DFT results

With GGA-PBEsol, we obtain for Pt5Ag4 (I4/mmm, #139) a DOS within ~0.2 eV of E_F of 0.648 states/eV per atom.
Calculations on ZrMoWO8 (Cm, #8) with GGA-PBEsol (remark: doubtful) yield a hole effective mass (harmonic mean over directions) of 2.015 m_e.
With rigid-ion Morse (force field), we obtain for MgZn7O8 (Cm, #8) (under biaxial strain of -0.8% in the (100) plane) a mean atomic volume of 11.6 A^3/atom.
With PET-OMAD-S (machine-learned potential), we obtain for HfZrCu2Ga2 (P-6m2, #187) (P-6m2 ordering, 75% unlike pairs) a mean atomic volume of 16.0 A^3/atom.
With HSE06+D3(BJ), we obtain for C13H6F4O4Se (P212121, #19) a compression modulus of 9 GPa.
Calculations on C2HCl5 (Pnma, #62) (under uniaxial strain of +0.8% in the [001] direction) with HSE06+D3(BJ) yield a calculated E_g^dir of 6.072 eV.
Calculations on HfMo8 (I4/mmm) with PET-OMat-S (machine-learned potential) yield a mean atomic volume of 16.3 A^3/atom.
With HSEsol, we obtain for In4GaB2P7 (Imm2, #44) a calculated bandgap of 0.89 eV.
Calculations on Sr2Pd4As3 (I-4m2, #119) (under biaxial strain of +1% in the (001) plane) with PET-OMat-S (machine-learned potential) yield a strain energy per atom of 1.328 meV/atom and an average in-plane stress (σ_xx + σ_yy)/2 (tensile > 0) of 1.003 GPa.
With GFN1-xTB (tight binding), we obtain for Mo3SSe5 (Cm, #8) (+1.5% equibiaxial strain in (001), other strain components zero) (remark: doubtful) a CBM effective mass of 0.82 m_e.
Calculations on PdSnBi (R-3m, #166) with r2SCAN+D3(BJ) yield a DOS within ~0.2 eV of E_F of 0.440 states/eV per atom.
Calculations on Fe13Ge3 (Pm-3m, #221) (under uniaxial strain of -1.5% in the [111] direction) with HSE (remark: doubtful) yield a mean atomic volume of 12.6 A^3/atom.
Calculations on AlBNP (C2/m) with mBJ yield a hole effective mass (harmonic mean over directions) of 0.820 m_e.
With GGA-PBEsol, we obtain for AgYTe2 (I-42d) a mean atomic volume of 35.6 A^3/atom.
With GGA-PBEsol, we obtain for Rb2Cd2SbBi (P4mm, #99) a heat of formation of -0.35 eV/atom.
Calculations on ScAuSn (P-62m, #189) with BLYP yield a heat of formation of -0.48 eV/atom.
With GGA-PBEsol, we obtain for Sr3PbO4 (Pm-3m, #221) (remark: without LO-TO splitting) a highest-frequency Γ mode without LO–TO splitting of 280 cm⁻¹.
Calculations on Mg2Cd2Zn3S7 (Cm, #8) with r²SCAN yield a mean atomic volume of 22.0 A^3/atom.
Calculations on YMnCuP2 (I-4m2, #119) with MACE-MPA-0 (machine-learned potential) (remark: not the ground state) yield an elastic stiffness constant C44 of 56.82 GPa, a ν_H of 0.259, a polycrystalline P-wave velocity of 5.240 km s⁻¹, a polycrystalline transverse sound velocity of 2.989 km s⁻¹ and a Debye temperature derived from elastic moduli of 402.8 K.
Calculations on MgBe3Ge4P8 (C2) (-2.25% biaxial strain in the (001) plane) with HSE yield a calculated bandgap of 1.46 eV.
With GGA-PBEsol, we obtain for Mn4FePtNi4 (P4mm, #99) (under biaxial strain of +0.8% in the (001) plane) a strain perpendicular to the (001) plane of -1.395 %.
Calculations on Zr3NiGe2Si2 (Pmm2, #25) (pressurized to 10 GPa) with r²SCAN yield a longest Ni bond length in the first coordination shell of 2.474 Å and a relative volume change of -6.798 %.
With HSE, we obtain for LiTiSe2 (P-3m1) (at 4 GPa) a DOS within ~0.2 eV of E_F of 0.359 states/eV per atom and a ⟨v_F⟩ of 5.575 10⁵ m/s.
Calculations on Cd2Be2SSe3 (P3m1) with WC yield a mean atomic volume of 21.4 A^3/atom.
With PET-OMat-S (machine-learned potential), we obtain for MgAuZn2Ge (I4mm, #107) a shear modulus (VRH average) of 17.50 GPa, an E_Hill of 48.37 GPa, an elastic stiffness constant C11 of 80.46 GPa, an elastic stiffness constant C12 of 58.94 GPa, an elastic stiffness constant C13 of 43.20 GPa and an elastic stiffness constant C33 of 191.2 GPa.
With HSE, we obtain for SiO2 (silica) (Ia-3d, #230) a calculated bandgap of 7.42 eV. In experiments on SiO2 (amorphous, fused silica), the band gap is 9.0 eV (298 K).
With LDA, we obtain for C6H5FN2S2 (P21/c) (remark: doubtful: it includes the strain energy of another functional's geometry) a heat of formation of -0.12 eV/atom.
Calculations on Ta3W2Mo3 (Pmmm) (+1% biaxial strain in the (001) plane) with r²SCAN yield a mean atomic volume of 16.7 A^3/atom.
Calculations on Pb2Cd2STe3 (C2/m, #12) with MACE-MPA-0 (machine-learned potential) yield a heat of formation of -0.36 eV/atom.
With GGA-PBEsol, we obtain for Mn8V3CrIr4 (Pm-3m, #221) (remark: doubtful) a total magnetic moment per atom of 1.06 μB per atom.
Calculations on C6H9GaF3NO (P21/c, #14) with LDA yield a hole effective mass (harmonic mean over directions) of 3.837 m_e.
Calculations on SnClI (Pnma, #62) (under uniaxial strain of -0.5% in the [010] direction) with rev-vdW-DF2 yield a calculated E_g^dir of 2.410 eV.